First-principles data

| Compound | Space group | Method | Result |
|---|---|---|---|
| manganese(II) phosphate (Mn3(PO4)2) | #14 | r2SCAN+U | 3d orbital population per Mn atom (occupied states) 5.2; manganese 3d band centre (filled states only, valence band top at zero) -2.36 eV; 3p orbital population per P atom (occupied states) 1.0; phosphorus 3p band centre (filled states only, valence band top at zero) -6.37 eV; 2p orbital population per O atom (occupied states) 5.1; oxygen 2p band centre (filled states only, valence band top at zero) -4.15 eV |
| YbSnTeO6 | #149 | r²SCAN | 5p orbital population per Sn atom (occupied states) 0.9; centroid of the occupied Sn 5p PDOS (E_F = 0) -7.28 eV; 5s orbital population per Te atom (occupied states) 0.9; centroid of the occupied Te 5s PDOS (E_F = 0) -12.47 eV; 5p orbital population per Te atom (occupied states) 1.4; centroid of the occupied Te 5p PDOS (E_F = 0) -8.63 eV |
| C13H10I2N2O | C2/c | r2SCAN+rVV10 | 2p orbital population per C atom (occupied states) 2.7; carbon 2p band centre (filled states only, valence band top at zero) -5.00 eV; 1s orbital population per H atom (occupied states) 0.7; hydrogen 1s band centre (filled states only, valence band top at zero) -6.44 eV; 2p orbital population per O atom (occupied states) 4.7; oxygen 2p band centre (filled states only, valence band top at zero) -3.62 eV |
| Ba(VO)2(HSeO3)2(SeO3)2 | P21/c | r2SCAN+U | 5p orbital population per Ba atom (occupied states) 5.9; barium 5p band centre (filled states only, valence band top at zero) -11.54 eV; 3d orbital population per V atom (occupied states) 3.0; vanadium 3d band centre (filled states only, valence band top at zero) -3.18 eV; 1s orbital population per H atom (occupied states) 0.3; hydrogen 1s band centre (filled states only, valence band top at zero) -7.70 eV |